Simulation summary

GeSe2 in P-3m1 by DFT (LDA) => V/N 21.4 A^3/atom
Tl2Pb2CuO6 in I4/mmm, P = 7.5 GPa by DFT (PBE) => cell parameter a 3.747 angstrom, c lattice constant 22.55 angstrom, mass per unit volume 10.30 g/cc, average nearest-neighbor distance ⟨d_NN⟩ 2.092 angstrom, shortest O–X distance (X in the first shell) 1.874 angstrom, distance from oxygen to the furthest atom in its first coordination sphere 2.076 angstrom
MgLiSn in F-43m, uniaxially strained by +3% along [111], zero transverse strain by DFT (PBEsol) => average nearest-neighbor distance ⟨d_NN⟩ 2.766 angstrom, shortest Li–X distance (X in the first shell) 2.766 angstrom, distance from lithium to the furthest atom in its first coordination sphere 2.801 angstrom
K3MoF6 in Fm-3m, P = 10 GPa by DFT (PBE) => net magnetic moment μ 0.30 μB per atom
ordered Mg0.5Cd0.5Al0.5Ga1.5S4 in R3m by DFT (PBEsol) => enthalpy of formation -0.82 eV atom⁻¹
2H-PbI2, (0001) in-plane biaxial strain of -2.4% by GW (G₀W₀@PBE) => calculated band gap 3.04 eV [measured: unstrained PbI2 (hexagonal, P-3m1): band gap = 2.3 eV (300 K, direct)]
ordered In0.5Al0.5As0.5Sb0.5 in Pm by revPBE+D3(BJ) => V/N 28.1 A^3/atom
HfZr3O8 in Amm2, +1% biaxial strain in the (010) plane by HSE06@PBE => calculated band gap 6.15 eV
PbMn2SeTe2 in Imm2, at the lattice parameters of PbMg2SeTe2 by DFT (PBEsol) => maximum local spin moment 4.314 μB
ordered W0.5Mo0.5S1.5Se0.5 in P3m1, (0001) in-plane biaxial strain of +2% by DFT (LDA) (remark: doubtful) => average electron effective mass 0.41 m_0
rhombohedral LiNbO3 in R3c, uniaxial strain ∥ [1-100]: -2% by DFT (PBEsol) => lowest Γ-point phonon frequency excluding acoustic modes (imaginary reported as negative) 150.6 cm^-1, mean high-frequency relative permittivity 5.449, long-wavelength index of refraction (isotropic average) 2.334 [measured: unstrained LiNbO3 (R3c): electronic permittivity = 4.5 (single crystal, at 1060 nm, square of refractive index at 1.06 um), refractive index = 2.29 (single crystal, at 633 nm, listed as n0)]
orthorhombic tridymite (SiO2) in C2221, +1% biaxial strain in the (100) plane by BKS (force field) => E_strain 0.808 meV atom⁻¹, avg. in-plane stress (+ = tension) 0.845 GPa